Computed values

Sr2CoO4 [I4/mmm] / PBEsol+DMFT at 600 K with no U on the anions / daylight transmittance of a metal's 10 nm film by DMFT 74 % / weight of the conductivity under 0.5 eV by DMFT, as a share of the bands' 69 % / solar absorptance of a flat surface by DMFT 63.6 % / absorption coefficient at 5000 nm by DMFT 20.0 per μm / reflectance at 5000 nm by DMFT 69 % / paramagnet's gap in DMFT's optics 0.0 eV
As3 In5 S3 [Pmm2] / r²SCAN+rVV10 / formation energy -0.5 eV/atom
bismite (Bi<sub>2</sub>O<sub>3</sub>) / HSE06 hybrid DFT / formation energy -1.1 eV/atom [experimental value: formation enthalpy = -577 kJ/mol (298 K)]
Al2 C2 V3 W1 [P3m1] / r2SCAN meta-GGA / volume 12 Å³/atom
Br3 Cu1 K2 [Pnma] / Boltzmann equation in r²SCAN / mean width of the phonons, as a share of their frequency, at 300 K by the Boltzmann equation in r2SCAN 8.71 %
Al2 S3 [R-3c] / r²SCAN+rVV10 / volume 17 Å³/atom
Ga2 Mg1 N4 Si1 [I-42m] / HISS / calculated band gap by HISS 5.18 eV / calculated excess of the least direct gap over the band gap by HISS 0.15 eV
InVO4 [Cmcm] / HSE06 hybrid DFT / magnetic moment 0.0 μB/atom